Simulation summary

crystal  case  method  remark  ⁷¹Ga quadrupolar coupling constant C_Q [MHz]
amorphous gallium zinc oxide with an atomic Ga:Zn ratio of 5:1  Ga atom (bonded to 4 O; 3.14 Å from the defect) at an O vacancy (charge 0; the missing O was bonded to 3 Ga; nearest metals Ga at 1.5 Å, Ga at 1.7 Å, Ga at 2.4 Å, Ga at 3.1 Å and Ga at 3.4 Å)  HSE06 on r2SCAN geometries  such values missed their lab check; a learned potential made the glass  17.8